First-principles data

Calculations on KAgCl4 in C2/c with DFT-r2SCAN yield a r2SCAN band gap without spin-orbit coupling of 1.29 eV. Calculations on RbCoFeF6 in P-1, no. 2 with r2SCAN+U yield an energy above the convex hull of 12 meV per atom and a crystallographic density D_x of 3.72 g/cm^3. With r2SCAN + SOC, we obtain for BaCaPI in R3m, no. 160 a spin splitting ΔE_VB of 0.00 meV and a conduction-band spin splitting of 0.00 meV. With DFT-HSE06, we obtain for KCd4AsP2 in R-3m, no. 166 a calculated minimum vertical gap between the valence and conduction bands of 0.56 eV, a calculated SOC-corrected band gap of 0.49 eV and a calculated minimum vertical band gap in the presence of SOC of 0.49 eV. Calculations on Hf4AuC2As in P-6m2, no. 187 with DFT-r2SCAN yield a shortest Hf–C distance of 2.30 Å, a shortest Hf–As distance of 2.71 Å and a shortest Hf–Au distance of 2.91 Å. Calculations on C26H36Cd2N2Se6 in P-1, no. 2 with r2SCAN+rVV10 yield a valence-band separation E_v1 − E_v2 of 0.11 eV. Calculations on RbTiP2O7 in P21/c with r2SCAN+U shifted to the HSE06 gap yield a refractive index at 589 nm for light polarized at 11° to a of 1.63, a refractive index along the b axis at 589 nm of 1.65 and an index of refraction at 589 nm for light polarized 26° from the c-axis of 1.68. Calculations on BaPdGaGe2 in I-4m2 with DFT-r2SCAN yield an E_f of -0.56 eV/atom. With DFT-r2SCAN, we obtain for Rb5Li6B11O22 in C2 a calculated electronic band gap of 4.99 eV. Calculations on Sr2NiAgSn4 in Amm2, no. 38 with DFT-r2SCAN yield a volume of 26.1 Å3/atom. Calculations on Na3Sc3TeS8 in R-3m with r2SCAN shifted to the HSE06 gap yield a calculated absorption edge offset above E_g of 0.31 eV, a direct absorption onset at α = 10 μm⁻¹ of 2.65 eV, an α_direct at λ = 589 nm of 0.00 per μm and an ideal solar cell efficiency for a 0.5 μm thick absorber with direct absorption only of 9.3 %. With DFT-r2SCAN, we obtain for YMgSi in P-62m a 4d-projected electron count per Y site in the occupied bands of 2.3, a band center ε_4d − E_F of occupied Y states of -2.23 eV, a 3p-projected electron count per Si site in the occupied bands of 3.6 and a band center ε_3p − E_F of occupied Si states of -2.68 eV.